crystal & symmetry & case & method & result \\
\hline
monoclinic FePS & P2₁/c & wavelength: 850, thickness: 800, diameter: 10, bias: 2.8, gap: HSE06, bands: semilocal & a photodiode's simulation (drift-diffusion, with HSE06's gap and AMSET on r2SCAN's bands) & quantum efficiency at a wavelength of 850 nm 0.00 %; product of 3 dB bandwidth and QE 0.00 GHz \\
orthorhombic Au₂BaGeSe₄ & I222 & - & a photodiode's simulation (drift-diffusion, with HSE06's gap and carriers and r2SCAN+rVV10's spectrum) & quantum efficiency at a wavelength of 850 nm 15 % \\